When 1T-PtSe2 [P-3m1] (-1% biaxial strain in the (0001) plane) is calculated with PBE+D3(BJ), the ε_⊥ (normal to the (0001) plane) is 1.432 %.

When Lu2AsPO8 [#119] (-1.6% biaxial strain in the (100) plane) is calculated with DFT (PBEsol), the unit-cell parameter c is 5.957 Å, the density is 7.003 g/cm^3, the ⟨d_NN⟩ is 1.713 Å, the distance from lutetium to the closest atom in its first coordination shell is 2.140 Å, the longest Lu–neighbour distance in the first coordination sphere is 2.355 Å and the ε_⊥ (normal to the (100) plane) is 0.882 %.

We ran r2SCAN meta-GGA on HfSn2GeO8 [#35] (-3% uniaxial strain along [100]) and found that its hole eff. mass (directional harmonic avg.) is 1.584 mₑ.

When the magnesium cobalt germanide MgCo6Ge6 [#191] is calculated with DFT (PBE) (remark: doubtful: it includes the strain energy of another functional's geometry), the E_f is -0.11 eV per atom.

When the gold copper germanide AuCu3Ge4 [#10] is calculated with DFT (PBEsol), the distance from germanium to the closest atom in its first coordination shell is 2.445 Å and the longest Ge–neighbour distance in the first coordination sphere is 2.655 Å.

When the tantalum tungsten carbide Ta3WC4 [#166] is calculated with DFT (PBEsol), the lattice parameter a is 3.126 Å, the unit-cell parameter c is 30.58 Å, the density is 14.91 g/cm^3, the ⟨d_NN⟩ is 2.202 Å, the distance from tantalum to the closest atom in its first coordination shell is 2.209 Å and the longest Ta–neighbour distance in the first coordination sphere is 2.221 Å.

We ran WC on the vanadium iron antimonide VFeSb [#216] (remark: without LO-TO splitting) and found that its highest-frequency Γ mode without LO–TO splitting is 285 cm^-1.

When NbSiCSn [#8] is calculated with r2SCAN meta-GGA (remark: doubtful: it includes the strain energy of another functional's geometry), the E_f is 0.40 eV per atom.

When Cd5SeTe4 [R3m] is calculated with r2SCAN+rVV10, the hole eff. mass (directional harmonic avg.) is 0.212 mₑ.

When SnSi5Ge6 [Cm] (+0.5% uniaxial strain along [010]) is calculated with MACE-MPA-0 (machine-learned potential), the strain-induced change in total energy is 0.162 meV/atom and the axial stress under uniaxial loading (tensile positive) is 0.459 GPa.

When the manganese nickel indium antimonide Mn2Ni4InSb [#166] is calculated with PET-OMat-S (machine-learned potential) (remark: without LO-TO splitting), the highest-frequency Γ mode without LO–TO splitting is 213 cm^-1.

We ran PET-OMAD-S (machine-learned potential) on InSbSe3 [#160] and found that its wavenumber of the lowest-lying optical phonon at the Brillouin zone centre (negative if imaginary) is 56.32 cm^-1.

When chalcopyrite AgGaSe2 [I-42d] (-1.6% uniaxial strain along [100]) is calculated with DFT (PBEsol), the unit-cell parameter c is 11.23 Å, the density is 5.711 g/cm^3, the ⟨d_NN⟩ is 2.475 Å, the distance from gallium to the closest atom in its first coordination shell is 2.434 Å, the longest Ga–neighbour distance in the first coordination sphere is 2.437 Å and the mean transverse normal strain is 0.667 %. Experiment gives unstrained AgGaSe2 (I-42d) a = 5.988, c = 10.884 Å and a density of 5.71 g/cm³ (single crystal).

We ran PBE+D3(BJ) on ordered SnS0.5Se1.5 [#156] (+2% biaxial strain in the (0001) plane) and found that its strain-induced change in total energy is 6.918 meV/atom and its average of the two in-plane principal stresses (tension taken as positive) is 2.159 GPa.

When the vanadium hafnium tantalum telluride VHfTaTe6 [#156] is calculated with PBE+D3(BJ), the DOS within ~0.2 eV of E_F is 0.611 states/eV per atom, the DOS spin polarization near E_F is 32.73 % and the largest atomic spin magnetic moment is 1.351 Bohr magnetons.

We ran DFT (PBEsol) on Mo2Si5C7 [#160] (at 4 GPa) and found that its DOS within ~0.4 eV of E_F is 0.266 states/eV per atom.

We ran SCAN on Nb2W3C2N3 [#187] (+2% biaxial strain in the (0001) plane) and found that its calculated energy band gap is 0.00 eV.

We ran DFT (PBE) on alpha-LiAlO2 [R-3m] (+2.4% uniaxial strain along [1-100], other dimensions held) and found that its strain-induced change in total energy is 5.537 meV/atom and its axial stress under uniaxial loading (tensile positive) is 8.753 GPa.

We ran DFT (PBEsol) on brookite TiO2 [Pbca] (+0.5% biaxial strain in the (001) plane) and found that its electron effective mass m* is 1.53 mₑ. In experiments on unstrained TiO2 (anatase, I41/amd), the electron mass is 1 m_e (single crystal).

When Sc4TiN4P [#8] (-4.5% biaxial strain in the (100) plane) is calculated with MACE-MPA-0 (machine-learned potential), the strain-induced change in total energy is 56.01 meV/atom and the average of the two in-plane principal stresses (tension taken as positive) is -14.77 GPa.

We ran SevenNet-0 (machine-learned potential) on stannite Cu2HgGeS4 (+1% biaxial strain in the (001) plane) and found that its strain-induced change in total energy is 0.859 meV/atom and its average of the two in-plane principal stresses (tension taken as positive) is 0.669 GPa.

When the scandium gallium aluminum nitride ScGa2Al3N6 [#156] is calculated with DFT (PBE), the static dielectric constant ε_0 is 10.4.

When the bismuth ruthenium oxide BiRuO3 [#161] is calculated with DFT (PBEsol), the bulk modulus B_0 is 187 GPa.

When the nickel iron oxide NiFeO3 [#155] is calculated with PET-OMat-S (machine-learned potential), the wavenumber of the lowest-lying optical phonon at the Brillouin zone centre (negative if imaginary) is 137.5 cm^-1.

We ran DFT (PBE) on Sn2GeSe3 [#164] and found that its lattice parameter a is 4.187 Å, its unit-cell parameter c is 10.30 Å, its density is 5.810 g/cm^3 and its ⟨d_NN⟩ is 2.943 Å.

When MgBe2As2 [P-3m1] is calculated with HSE06@PBE, the calculated energy band gap is 0.94 eV.

We ran HSE06@PBE on Ge2ZrSnO6 [#123] and found that its calculated E_g (direct) is 3.115 eV.

We ran PET-OMat-S (machine-learned potential) on the cobalt nickel boride CoNi2B3 [#12] (at 3 GPa) and found that its average volume per atom is 7.9 Å³/atom.

We ran DFT (PBE) on the lead zirconium oxide Pb3Zr2O7 [#139] and found that its hole eff. mass (directional harmonic avg.) is 0.570 mₑ.

We ran DFT (PBE) on cubic LAO [#221] and found that its lattice parameter a is 3.819 Å, its density is 6.374 g/cm^3, its ⟨d_NN⟩ is 2.068 Å, its distance from oxygen to the closest atom in its first coordination shell is 1.910 Å and its longest O–neighbour distance in the first coordination sphere is 1.910 Å. Experimentally, it has a = 3.792 Å (cubic, cubic cell). Experimentally, LaAlO3 (perovskite, R-3c) has a density of 6.532 g/cm³ (from unit-cell volume).

When the potassium niobium sulfide KNbS3 [#160] is calculated with DFT-LDA, the isotropic shear modulus μ (Hill approximation) is 21.75 GPa, the modulus of elasticity (Hill average) is 58.96 GPa, the elastic modulus C11 is 113.5 GPa, the elastic modulus C12 is 52.28 GPa, the elastic modulus C13 is 47.90 GPa and the elastic modulus C33 is 92.24 GPa.

When ordered W0.75Mo0.25O3 [#8] is calculated with r2SCAN meta-GGA, the lattice parameter a is 10.73 Å, the b is 10.74 Å, the unit-cell parameter c is 3.903 Å, the density is 6.203 g/cm^3, the ⟨d_NN⟩ is 1.786 Å and the conventional unit-cell parameter β is 90.03 degrees.